crystal, symmetry, theory, remark, result
manganese gallium oxide (MnGaO3), Cmcm, r2SCAN+U, -, effective mass of electrons 1.50 m_e
intermetallic BaIrAl4, Pmma, r2SCAN, -, ΔH_f -0.60 eV/atom
lanthanum iron rhodium silicide (La2FeRhSi2), P-4m2, r2SCAN, -, net spin moment 0.00 μB/atom
palladium vanadium telluride (PdV2Te4), I41/amd, HSE06, -, computed band-gap energy 0.00 eV
CaCdInCl5, C2/c, r2SCAN+rVV10, -, V_zz(In) 6.42 ×10²¹ V/m²; electric field gradient asymmetry η at the indium nucleus 0.35; In quadrupolar coupling constant C_Q (absolute value) 120 MHz; highest-frequency In NQR line 19.8 MHz
Ba6Bi2Te3O18, Immm, r2SCAN shifted to the HSE06 gap + SOC, -, "direct-transition absorption onset at α = 1 × 10⁴ cm⁻¹ 3.45 eV; computed absorption onset relative to the band gap 0.59 eV; direct-transition absorption onset at α = 10 × 10⁴ cm⁻¹ 3.79 eV; direct optical absorption coefficient α at λ = 589 nm 0.00 per μm; ideal solar cell efficiency η (thickness L = 0.5 μm, direct absorption) 1.2 %"
Pd2PtSb, F-43m, r2SCAN, -, R(450 nm) 45 %; R(550 nm) 43 %; R(633 nm) 60 %; R(650 nm) 62 %
intermetallic LaBi5, Cmmm, r2SCAN+rVV10, -, V_zz(La) -2.04 ×10²¹ V/m²; electric field gradient asymmetry η at the lanthanum nucleus 0.45; La quadrupolar coupling constant C_Q (absolute value) 10.2 MHz; highest-frequency La NQR line 2.13 MHz
intermetallic Y3Au2Ga4, C2/m, r2SCAN, -, ⟨q_Bader⟩(Y) 1.71 e; ⟨q_Bader⟩(Au) -1.58 e; ⟨q_Bader⟩(Ga) -0.49 e
Rb3Pr2SmO6, C2/m, HSE06, 4f levels left out, computed lowest direct bandgap 4.88 eV
NbP2, C2/m, r2SCAN, -, V_zz(Nb) -5.03 ×10²¹ V/m²; electric field gradient asymmetry η at the niobium nucleus 0.74; Nb quadrupolar coupling constant C_Q (absolute value) 38.9 MHz; highest-frequency Nb NQR line 6.19 MHz
intermetallic Zr4MnNi, I422, r2SCAN, -, net spin moment 0.00 μB/atom